G0W0 from r2SCAN (with r2SCAN's spin-orbit coupling added) run on Sc2ZrO5 (Pnma) finished: computed smallest direct gap from G0W0 with spin-orbit coupling = 4.92 eV, computed E_g,dir − E_g (G0W0+SOC) = 0.00 eV
r²SCAN run on FeIr (Pm-3m) finished: shear elastic modulus = 101 GPa, Young's modulus of elasticity = 267 GPa
r²SCAN run on tetragonal vanadium iron boride (V2FeB2) (P4/mbm) finished: computed VBM–CBM gap = 0.00 eV
r²SCAN run on monoclinic barium bismuth tantalum oxide (Ba2BiTaO6) (C2/m), (111) face finished: γ_surf = 0.56 J/m²
r2SCAN+rVV10 run on tetragonal AgInGeS4 (I-4) finished: density = 4.16 g/cm3, energy above the convex hull of competing phases = 9 meV per atom, atomisation energy per atom = 3.66 eV/atom
AMSET without the carriers' screening of phonons (r2SCAN's bands fitted to HSE06's, with spin-orbit coupling) run on orthorhombic Cd4Te3Se (Pmm2) finished: AMSET electron drift mobility at room temperature = 546 cm²/(V s), (S²σ)_max (n-type, T = 300 K, AMSET) = 3.0 μW/(cm K²), Seebeck coefficient calculated with AMSET at room temperature and an electron concentration of 10¹⁹ cm⁻³ = -74 μV/K, peak n-type ZT at room temperature with an assumed lattice thermal conductivity = 0.08, electron mobility μ_e at room temperature along the second-highest-mobility axis (AMSET) = 544 cm²/(V s), Fröhlich scattering rate for electrons in the pristine material at room temperature = 29.3 per ps
derived from AMSET without the carriers' screening of phonons (r2SCAN's bands fitted to HSE06's, with spin-orbit coupling), and from the phonons' Boltzmann equation (r2SCAN+rVV10) run on tetragonal mercury beryllium indium telluride (Hg4BeIn2Te8) (I-4m2) finished: peak n-type ZT at room temperature with the calculated lattice thermal conductivity = 0.108
r2SCAN+rVV10 run on monoclinic bismuth gallium sulfide (BiGaS3) (P21/m), (101) face finished: γ_surf = 0.18 J/m²
B3LYP run on rhombohedral zinc(II) sulfide (R3m) finished: high-frequency relative permittivity = 5.17, lowest zone-center optical phonon frequency = 51 cm^-1, maximum phonon frequency ω_max at Γ (with NAC) = 334 cm^-1; vs experiment: ZnS (phase not stated): electronic permittivity = 5.2 (optical dielectric constant)
r2SCAN+rVV10 run on Ba2InSbSe5 (Cmc21) (remark: without LO-TO splitting) finished: highest-frequency Γ mode without LO–TO splitting = 236 cm^-1
r2SCAN+rVV10 with independent particles and HSE06's gap, at 589 nm run on rhombohedral boron subarsenide (R-3m) finished: double refraction at 589 nm (if that is longer than the direct-gap wavelength) = 0.097, refractive index at 589 nm (for photon energies below the direct gap) = 2.78
r²SCAN run on La2PtO4 (I4/mmm), (103) surface finished: γ_surf = 0.92 J/m²
r2SCAN+rVV10 run on tetragonal Rb-Au-Sn compound RbAu4Sn4 (P42/nmc) finished: net magnetization = 0.00 μ_B/atom
r2SCAN+rVV10 run on Ca3YTi4O12 (Pm) finished: average volume per atom = 11.1 A^3/atom
ensemble Monte Carlo (on r2SCAN's valleys corrected by HSE06) run on monoclinic YSbSe3 (P21/m) finished: electron velocity roll-off from the peak field E_p to 2E_p = 23 %, electron peak velocity v_peak = 0.93 10⁷ cm/s, field E at which electron v_d reaches 90% of v_max = 96 kV/cm, Monte Carlo electron mobility along the field = 100 cm²/(V s), electron peak-velocity field = 130 kV/cm, average carrier energy for electrons under a 100 kV/cm applied field = 0.129 eV
r2SCAN+rVV10 run on trigonal zinc tetracyanoborate(01-12) surface (P-3m1) finished: γ_surf = 0.28 J/m²
HSE run on TlCuThSe3 (Cmcm) finished: computed minimum direct energy gap = 2.62 eV, density = 7.27 g/cm3, energy above the convex hull of competing phases = -48 meV per atom
HSE run on B3 magnesium sulphide finished: ΔH_f = -1.57 eV/atom; vs experiment: MgS (Fm-3m): formation enthalpy = -346 kJ/mol (298.15 K)
r²SCAN run on Mn3Fe3Ga2 (Pmmm), (010) surface finished: γ_surf = 1.89 J/m²
r²SCAN run on chalcopyrite BeSnAs2 finished: lattice thermal conductivity κ_a at room temperature from r2SCAN BTE calculations = 26.69 W/(m K), lattice contribution to the thermal conductivity along b at room temperature (Boltzmann transport, r2SCAN meta-GGA) = 26.69 W/(m K), κ_L along c at room temperature (r2SCAN-BTE) = 24.05 W/(m K), phonon MFP at 50% of cumulative κ_L at room temperature from the Boltzmann transport equation with r2SCAN = 237.0 nm, average LTC at room temperature excluding isotope scattering, from r2SCAN Boltzmann transport calculations = 27.64 W/(m K), four-phonon (4ph) share of scattering among the phonons responsible for heat transport at room temperature from the Peierls–Boltzmann equation in r2SCAN = 7.5 %
r²SCAN run on beta-divanadium nitride (P-31m) finished: shear elastic modulus = 151 GPa, Young's modulus of elasticity = 385 GPa
derived from AMSET without the carriers' screening of phonons (r2SCAN's bands fitted to HSE06's, with spin-orbit coupling), and from the phonons' Boltzmann equation (r2SCAN) run on wurtzite-derived Mg2SbN3 finished: peak p-type ZT at 600 K with the lattice thermal conductivity scaled from 300 K = 0.0112
r2SCAN+rVV10 run on rhombohedral lithium niobium carbide (Li2Nb5C3) (R-3m) finished: density = 5.69 g/cm3, energy above the convex hull of competing phases = 252 meV per atom, atomisation energy per atom = 6.29 eV/atom, density of states at the Fermi level = 0.41 per eV per atom
r²SCAN run on wurtz-stannite Cu2CdSiS4 finished: lattice thermal conductivity κ_a at room temperature from r2SCAN BTE calculations = 4.33 W/(m K), lattice contribution to the thermal conductivity along b at room temperature (Boltzmann transport, r2SCAN meta-GGA) = 3.36 W/(m K), κ_L along c at room temperature (r2SCAN-BTE) = 4.34 W/(m K), phonon MFP at 50% of cumulative κ_L at room temperature from the Boltzmann transport equation with r2SCAN = 142.6 nm, average LTC at room temperature excluding isotope scattering, from r2SCAN Boltzmann transport calculations = 4.05 W/(m K), four-phonon (4ph) share of scattering among the phonons responsible for heat transport at room temperature from the Peierls–Boltzmann equation in r2SCAN = 13.8 %